We ran PBEsol on a neutral Ir-on-W antisite (Ir_W) in IrWO5 (iridium tungsten oxide) [Amm2] (28-atom supercell) and found that its density of states within about 0.4 eV of the Fermi level is 0.305 states/eV per atom.

When Al5Sb2PAs2 [Cm] is calculated with r2SCAN (remark: doubtful: it includes the strain energy of another functional's geometry), the energy of formation is -0.5 eV per atom.

We ran PBE0@PBE on a (001) slab of hafnium germanate [I41/a] (10.6 Å thin film) and found that its ionization potential is 9.2 eV.

We ran PBE on a (11-20) slab of ordered Sn1.5Ge0.5C [P3m1] (7.6 Å thin film) and found that its mean distance to the nearest neighbour is 2.254 Å, its distance between the film's outermost nuclei is 7.342 Å and its shortest distance between two atoms is 2.126 Å.